First-principles data

crystal  space group  case  theory  remark  smallest-magnitude principal value of the ⁴⁷Ti hyperfine tensor [MHz]  ⁴⁷Ti principal hyperfine coupling constant (intermediate in magnitude) [MHz]  largest-magnitude principal value of the ⁴⁷Ti hyperfine tensor [MHz]  core correction A1c to the isotropic ⁴⁷Ti HFCC [MHz]
anatase TiO2  No. 141  Cr dopant on a Ti site (Cr_Ti), charge 0, spin 1, about C2v symmetry, nucleus: Ti with 6 O at 1.86 to 2.04 Å, 3.02 Å from the atom with the most spin, mean of 2 alike  HSE06  hardly checked against measurements for such a metal  -2.65  -2.89  -3.72  0.22